Pm-3m NbIr3(100) on I41/amd TiO2(112) by r2SCAN+rVV10 (remark: this method failed a lab check: work of separation) → work of separation W_sep 2.51 J/m^2
amorphous-SiO2/mostly crystalline HfO2 interface with an oxide layer of Sn and Tm in a 75:25 ratio by r2SCAN with HSE06's opening (remark: a learned potential made the glass; 4f levels left out) → theoretical slab band gap 3.574 eV
AlxGa1−xAs (x = 0.75)–InxGa1−xP (x = 0.5) heterointerface, (001) orientation, at the in-plane lattice constant of GaAs by HSE06 with spin–orbit coupling → band offset CBM(In0.5Ga0.5P) − CBM(Al0.75Ga0.25As) -0.080 eV, band offset VBM(Al0.75Ga0.25As) − VBM(In0.5Ga0.5P) 0.060 eV, theoretical band gap Eg of Al0.75Ga0.25As 1.961 eV, theoretical band gap Eg of In0.5Ga0.5P 1.940 eV
Fm-3m NiO(100) on Fm-3m Ba2MgWO6(100) by r2SCAN+rVV10 with HSE06 band edges → band offset VBM(NiO) − VBM(Ba2MgWO6) 1.47 eV, band offset CBM(NiO) − CBM(Ba2MgWO6) 1.81 eV